First-principles data

WHfTiO$_6$ (P1); GGA-PBEsol (remark: without LO-TO splitting); top optical phonon: 974 cm-1